Relaxed structures from a DFT study of Cu on Ga's site near the interface of amorphous Al2O3 on amorphous InGaZnO4

They can include metastable forms and reference structures, such as a clean host or a free molecule. Learned potentials proposed many of the starting structures, and made any amorphous part.

A periodic cell (Al104CuGa39In40O316Zn40, charge -2), relaxed in HSE06:
540
Lattice="11 11 0 -11 11 0 0 0 25.6374" pbc="T T T"
O 0.232 9.945 0.136
Cu -2.937 15.715 0.133
O -3.408 9.466 0.244
O 0.24 20.93 0.212
Ga -2.699 3.72 0.295
O 7.556 9.46 0.266
O 5.553 7.175 0.385
In 2.573 3.967 0.458
In 2.547 14.931 0.505
O -5.287 7.194 0.627
Zn -4.042 11.275 0.584
Zn 3.552 11.547 0.646
Zn -7.474 11.615 0.638
Zn 6.892 11.244 0.664
In -7.394 7.547 1.025
Ga -5.369 16.302 0.998
O -2.042 5.296 1.066
In -0.063 6.15 1.138
In 3.504 7.561 1.064
O 1.361 7.748 1.085
In -1.563 9.094 1.08
O -5.244 14.277 1.125
Ga 5.681 16.314 1.062
O 1.437 18.813 1.128
In -1.595 20.094 1.072
O 5.898 14.26 1.186
O 3.788 5.431 1.282
O 3.831 16.416 1.251
In 0.13 17.206 1.265
Zn -0.408 14.307 1.445
O -1.589 16.002 1.359
O -1.904 2.653 1.611
Zn 0.003 2.887 1.62
O 3.336 9.811 1.554
O -7.648 9.875 1.561
O -8.017 13.236 1.62
O 3.229 13.229 1.64
O 0.391 0.94 1.721
O 0.708 11.819 1.73
Zn -9.53 9.767 1.806
Zn 1.42 9.878 1.815
O -1.631 13.086 2.104
O 0.894 4.488 2.187
O 1.06 15.44 2.186
O -5.106 11.335 2.317
O 5.791 11.297 2.327
O -1.335 7.488 2.512
O 8.786 10.587 2.487
Ga -5.118 13.163 2.518
O -1.396 18.55 2.541
O -2.129 10.461 2.583
Ga 5.725 13.121 2.558
O -4.607 16.646 2.799
O -4.638 5.595 2.861
Zn -2.558 5.814 2.92
Ga -0.712 11.633 2.885
O -6.725 7.742 3.043
O 4.318 7.72 3.045
Zn -2.537 16.766 2.951
Ga 10.351 11.313 3.083
In -6.703 9.924 3.421
In 4.25 9.89 3.45
Ga 2.803 13.006 3.393
Ga -8.128 13.05 3.42
Zn -2.195 2.871 3.494
O 0.405 9.721 3.479
O 0.392 20.737 3.485
O 1.008 17.703 3.637
O 1.083 6.726 3.708
O 7.114 13.067 3.804
O -6.38 13.702 3.824
Zn -2.122 13.86 3.753
Ga -0.221 8.025 3.912
O -3.868 13.12 3.877
O 4.574 13.692 3.905
Zn -5.983 15.707 3.938
Ga 1.369 4.892 3.95
Zn 4.984 15.689 3.974
Ga 1.382 15.855 3.974
Ga -0.285 18.996 3.956
In -3.589 10.904 4.111
In 7.359 10.932 4.129
O -8.081 11.37 4.116
O 2.927 11.365 4.149
Zn 2.891 7.144 4.242
Zn 2.838 18.15 4.195
O -1.725 4.543 4.26
In -5.008 7.344 4.272
In 6.018 7.359 4.29
O -1.7 15.588 4.349
O 1.67 3.024 4.368
O -4.98 9.4 4.386
O 6.008 9.415 4.419
O 1.711 14.014 4.427
O -0.894 1.478 4.479
O 3.233 5.204 4.55
O -0.788 12.413 4.628
O 3.213 16.237 4.571
O -3.137 6.905 5.011
Zn -9.385 10.204 5.013
Zn 1.553 10.196 4.966
O -3.12 17.941 5.046
O -8.06 8.827 5.113
O 2.966 8.851 5.118
Ga -5.266 13.422 5.449
O 8.744 10.078 5.487
Ga 5.702 13.415 5.49
O -4.839 15.249 5.522
O 6.151 15.225 5.535
O -2.346 10.077 5.605
Zn 0.129 2.98 5.655
O -0.393 8.113 5.724
Zn 0.156 13.918 5.702
O -0.378 19.108 5.75
O 0.865 4.914 5.875
In -2.781 5.018 5.943
O -4.445 11.873 5.924
O 0.865 15.915 5.887
O 6.611 11.914 5.962
In -2.787 16.061 6.002
O -5.938 6.862 6.126
O 5.066 6.869 6.131
In 2.802 4.036 6.34
In 2.799 15.022 6.358
In -1.201 11.503 6.513
In 9.767 11.553 6.462
In -2.359 8.214 6.558
O -6.838 13.339 6.554
O 4.154 13.314 6.603
In -2.347 19.256 6.587
Zn 0.275 6.552 6.676
O -10.195 10.739 6.71
O 0.867 10.73 6.742
Zn 0.268 17.532 6.726
In -7.154 8.301 6.911
In 3.855 8.317 6.917
O -1.248 2.602 7.04
Zn 2.737 11.928 7.091
Zn -8.229 11.959 7.088
O -1.241 13.593 7.111
O 1.506 2.532 7.171
O 1.513 13.54 7.216
O -6.858 10.4 7.276
O 4.178 10.403 7.298
Zn -5.38 5.402 7.371
O -1.61 6.3 7.358
Zn -5.387 16.415 7.383
O -1.615 17.336 7.409
O 1.739 7.691 7.607
In -4.595 10.807 7.642
O 1.716 18.703 7.618
In 6.367 10.835 7.674
O -3.573 4.43 7.781
O -3.94 8.803 7.828
O 7.076 8.843 7.837
O -3.584 15.439 7.813
Ga 0.834 9.302 7.919
Ga 0.82 20.323 7.912
O 3.982 4.5 7.989
O 3.984 15.495 8.005
O 8.449 11.43 8.137
O -2.551 11.418 8.176
In -2.903 13.557 8.52
In 8.088 13.556 8.488
Ga -6.566 13.73 8.531
O -4.907 12.888 8.648
Ga 4.409 13.713 8.557
O -0.848 9.062 8.663
O 6.086 12.892 8.68
O -0.862 20.077 8.668
In 0.259 3.015 8.798
In 0.235 14.015 8.821
Zn -2.436 5.506 8.997
O -6.817 8.336 9.011
O 4.201 8.335 9.018
Zn -2.452 16.511 9.043
O -7.657 12.187 9.11
O 3.336 12.162 9.12
Ga -7.111 10.238 9.161
Ga 3.891 10.231 9.185
O -5.091 6.112 9.271
O 5.914 6.126 9.287
O -9.024 9.79 9.342
O 1.987 9.765 9.361
O -0.026 1.114 9.594
O -1.563 3.776 9.62
Zn 2.272 7.606 9.572
In -4.724 8.138 9.638
O -0.029 12.105 9.607
Zn 2.254 18.608 9.576
In 6.289 8.152 9.652
O -1.569 14.801 9.666
O -5.307 10.385 9.774
O 5.696 10.385 9.804
O 1.688 3.9 9.994
In -1.626 10.919 10.002
In 9.381 10.909 9.956
O 1.654 14.897 10.031
Ga -1.007 7.898 10.144
O -2.659 7.036 10.225
Zn -9.318 11.521 10.162
Zn 1.679 11.51 10.154
O -2.674 18.067 10.246
Ga -1.014 18.91 10.16
Ga 4.714 5.3 10.389
O 0.502 6.931 10.397
O -6.464 14.445 10.357
O 4.5 14.435 10.376
Ga 4.687 16.291 10.354
O 0.487 17.934 10.408
Zn -4.859 12.235 10.542
Zn 6.141 12.236 10.572
O -2.908 12.492 10.611
O 8.098 12.464 10.598
O 3.228 6.442 10.777
O 3.216 17.433 10.761
Ga 2.888 3.022 11.164
Ga 2.854 14.022 11.202
O -1.249 9.358 11.316
O -1.248 20.382 11.322
In 1.241 5.344 11.582
In 1.18 16.324 11.611
In -1.802 2.826 11.697
O -8.811 12.435 11.739
O 2.193 12.406 11.742
In -1.798 13.839 11.743
O -5.115 8.484 11.94
O -7.628 9.364 11.868
O 3.383 9.361 11.9
O -5.554 5.929 12.016
O 5.448 5.937 12.047
Zn -3.456 6.247 11.957
Ga -6.781 7.517 11.981
Ga 4.229 7.525 12.011
O 5.894 8.491 11.972
Zn -3.455 17.269 11.989
O -0.048 3.707 12.169
O -5.746 12.215 12.231
O 5.275 12.222 12.267
O -0.05 14.688 12.273
O -2.858 4.498 12.402
Zn -6.008 10.33 12.399
Zn 4.994 10.337 12.435
O -2.888 15.51 12.403
O 2.868 4.266 12.489
O 2.838 15.271 12.521
O -0.857 12.084 12.813
O -0.837 1.155 12.856
Ga 0.99 1.308 13.121
Ga -1.2 8.908 13.107
Ga 0.966 12.246 13.096
Ga -1.208 19.933 13.117
O -2.707 7.739 13.202
O -2.702 18.754 13.223
O 0.552 8.249 13.441
Ga -8.714 9.12 13.357
Ga 2.289 9.104 13.384
Zn 4.361 15.9 13.431
O 0.547 19.286 13.445
Zn 4.346 4.91 13.466
O 3.283 7.335 13.547
O 3.275 18.35 13.52
O 0.577 16.617 13.648
O 0.621 5.582 13.653
Ga -4.318 8.423 13.749
Ga -5.066 13.032 13.691
Ga 5.943 13.044 13.731
Ga 6.689 8.435 13.784
O -3.217 13.172 13.786
O 7.795 13.189 13.837
Al 0.014 3.983 13.914
O 1.53 10.732 13.979
O -9.45 10.771 13.952
O -5.131 14.832 14.027
O 5.887 14.851 14.02
Al -3.223 4.052 14.069
O -4.755 10.174 14.062
O 6.252 10.186 14.089
Al -3.243 15.045 14.065
Al 0.073 14.989 14.06
O 1.046 13.539 14.345
O 1.046 2.64 14.364
O -1.496 9.917 14.589
O 9.485 9.93 14.604
Al 0.667 6.947 14.665
Al 0.645 17.978 14.663
O -1.503 3.861 14.847
In -1.693 12.056 14.794
In 9.308 12.056 14.825
O -1.549 14.799 14.837
O -3.519 5.565 15.039
O -3.525 16.568 15.04
O -7.894 9.219 15.121
O 3.109 9.209 15.146
O -5.245 7.592 15.208
O 5.751 7.598 15.235
Al -7.349 7.492 15.33
O 4.151 5.693 15.394
Al 3.658 7.496 15.369
O -5.684 12.438 15.374
O 5.324 12.448 15.409
O 4.138 16.684 15.351
O -0.794 7.205 15.595
O -0.799 18.231 15.621
Al -9.042 10.434 15.698
Al 1.952 10.408 15.737
Al -4.814 10.917 15.663
Al 6.193 10.926 15.693
O 1.982 17.759 15.74
Al -5.16 5.652 15.822
O 1.989 6.752 15.761
Al -5.148 16.672 15.849
O 3.086 3.419 15.896
O 3.088 14.393 15.871
Al -1.151 8.944 16.031
Al 1.409 2.55 16.134
Al -2.356 6.469 16.068
Al 1.419 13.513 16.102
O 0.677 15.26 16.105
Al 2.461 16.039 16.094
Al -2.364 17.481 16.068
Al -1.176 19.966 16.068
Al 2.5 5.07 16.186
O -3.173 11.287 16.209
O 7.833 11.29 16.242
O -8.763 12.013 16.322
O 2.249 11.99 16.347
O -0.456 1.886 16.431
O 0.721 4.279 16.412
O -2.788 8.231 16.371
O 8.184 8.237 16.362
O 0.457 9.626 16.438
O -0.456 12.865 16.447
Al -6.392 13.744 16.433
O 0.457 20.661 16.384
Al 4.59 13.733 16.473
Al -1.147 3.578 16.689
Al -1.161 14.563 16.657
O -5.471 9.732 16.775
O 5.53 9.745 16.792
O -5.229 15.076 16.79
O 5.752 15.077 16.794
Al -4.479 8.202 16.912
Al 6.504 8.214 16.941
O -2.075 5.121 17.2
O -2.904 13.768 17.205
O 8.084 13.782 17.223
O -2.065 16.12 17.183
O -4.336 6.376 17.344
O -7.041 7.651 17.279
O 3.997 7.669 17.342
O -4.323 17.376 17.371
Al -3.704 4.286 17.627
Al -3.681 15.277 17.615
O -8.287 10.146 17.668
O 2.711 10.135 17.696
Al -6.815 9.299 17.824
Al -3.096 12.123 17.767
Al 7.889 12.139 17.794
Al 4.209 9.332 17.881
O -6.707 12.899 17.931
O 2.524 16.214 17.858
O 2.612 5.251 17.951
O 4.271 12.908 17.985
O 1.536 2.544 18.123
O 1.534 13.58 18.077
Al 0.969 20.563 18.095
Al 0.996 9.551 18.166
Al -8.378 12.039 18.162
Al 2.617 12.032 18.196
Al 2.738 17.873 18.333
O -0.72 3.48 18.535
Al 1.126 4.33 18.52
Al 2.839 6.898 18.471
O -0.693 14.498 18.5
O 1.417 7.907 18.629
O -4.513 11.506 18.628
Al 1.158 15.304 18.633
O 1.368 18.927 18.555
O -0.819 20.064 18.561
Al -0.115 1.787 18.699
O -4.264 8.476 18.687
O 6.755 8.495 18.709
O -0.769 9.081 18.666
O 6.475 11.535 18.656
O -1.672 11.797 18.749
O 9.329 11.794 18.749
Al -0.115 12.791 18.655
O -10.144 11.183 18.845
O 0.869 11.224 18.84
O 0.084 5.739 18.864
O 0.106 16.724 18.897
Al -3.797 6.77 19.127
Al -3.793 17.803 19.137
Al -1.551 5.029 19.235
Al -1.543 16.014 19.246
O -3.527 4.721 19.329
O -2.069 6.817 19.333
Al -0.308 7.41 19.298
O -3.494 15.642 19.325
O -2.063 17.794 19.339
Al -0.31 18.41 19.28
Al -5.895 12.455 19.464
Al 5.093 12.453 19.526
O -6.46 9.315 19.598
O 4.571 9.45 19.609
Al 9.476 10.281 19.646
Al -1.525 10.308 19.691
Al -4.628 9.93 19.774
Al 6.351 9.939 19.821
O -7.674 11.835 19.881
O 3.327 11.818 19.947
O 3.47 17.739 19.936
O 3.547 6.741 20.094
O 1.82 4.272 20.328
O 6.018 6.313 20.342
O -5.062 6.366 20.307
O 1.91 15.26 20.317
O -5.035 13.737 20.44
O 5.957 13.823 20.437
O 0.419 1.889 20.481
O 7.995 10.147 20.492
O -3.027 10.157 20.496
O 0.449 12.952 20.463
Al -6.149 7.749 20.714
Al -10.041 11.177 20.729
Al 0.943 11.23 20.735
Al -4.829 15.538 20.727
O -8.963 9.733 20.833
O 1.923 9.717 20.765
O -5.464 11.29 20.847
Al 6.141 15.625 20.774
O 5.663 11.38 20.939
O -1.232 4.701 20.965
O 0.063 7.437 21.027
Al 3.654 10.286 20.972
Al -7.258 10.409 20.952
O -1.217 15.681 20.989
O 0.104 18.459 20.996
Al 2.925 5.435 21.082
Al 4.965 7.529 21.145
O -0.612 10.463 21.136
Al 2.964 16.485 21.056
O -0.575 21.352 21.085
Al 1.273 3.017 21.448
O -4.783 8.728 21.409
O 6.243 8.777 21.473
Al 1.336 14.037 21.466
O 4.359 4.518 21.638
O 4.384 15.581 21.643
Al 0.059 5.762 21.837
Al 1.586 8.185 21.761
Al -4.434 12.565 21.823
Al 6.615 12.714 21.767
Al 1.645 19.172 21.763
Al 0.089 16.783 21.857
O -7.358 8.312 21.971
O 3.581 8.51 21.966
Al -3.43 9.593 22.124
Al 7.618 9.654 22.136
O 1.875 17.341 22.136
O 1.843 6.322 22.166
O -2.793 13.246 22.217
O 8.255 13.377 22.212
O -3.819 15.825 22.228
O -3.834 4.866 22.291
Al -2.21 15.026 22.294
Al -2.153 4.212 22.403
O -8.346 13.416 22.447
O -10.02 11.425 22.536
O 1.032 11.461 22.531
O 2.723 13.465 22.461
O 0.474 4.006 22.644
O 0.619 15.085 22.644
O -7.164 10.922 22.753
O 3.869 10.962 22.752
Al -0.414 10.298 22.916
Al -6.884 14.29 22.885
Al 4.154 14.37 22.914
Al -0.407 21.232 22.873
O 5.086 6.771 22.968
O -1.961 9.088 22.996
O 9.057 9.091 23.013
O -4.103 11.031 22.96
O 7.105 11.164 23.047
O -1.223 5.938 23.103
O -5.423 13.341 23.099
O 5.603 13.352 23.122
O -1.07 17.02 23.17
O 0.729 8.869 23.261
Al -8.558 11.84 23.293
Al 2.487 11.895 23.283
O 0.738 19.84 23.275
Al -4.505 16.852 23.506
O -5.988 6.465 23.56
Al -6.857 7.936 23.604
Al 4.124 8.145 23.594
Al -4.444 5.775 23.696
Al -5.691 10.839 23.749
Al 5.391 10.986 23.67
Al -1.728 7.474 23.758
Al 8.622 12.661 23.814
Al -1.697 18.487 23.789
Al -2.265 12.837 23.931
O -1.643 14.558 23.959
O -3.448 18.18 24.129
O -1.711 3.537 24.172
O -3.433 7.171 24.169
O 5.401 9.253 24.204
O 9.964 11.531 24.156
O -0.986 11.605 24.177
Al 0.065 3.928 24.322
O -5.65 9.128 24.258
Al 0.05 15.068 24.286
O -7.003 14.447 24.633
O 2.825 8.09 24.723
O 4.062 14.484 24.676
O 2.823 19.068 24.736
O -8.897 11.541 24.949
O 2.151 11.681 24.949
O -4.62 15.697 24.861
Al 1.01 8.432 25.006
Al -5.233 13.68 24.983
Al 5.72 13.697 25.032
Al 1.036 19.419 25.009
O -4.338 4.604 25.064
Al 6.552 8.275 25.138
O -3.536 12.868 25.137
O 0.973 5.122 25.217
O -0.754 7.663 25.227
Al -4.427 8.24 25.19
O -5.854 11.829 25.212
O 5.212 11.855 25.222
O 7.5 12.975 25.177
O 1.02 16.195 25.241
O 0.527 2.566 25.326
O -0.763 18.679 25.296
O 0.457 13.684 25.39
Al 0.396 0.753 25.467
Al 0.456 11.835 25.524
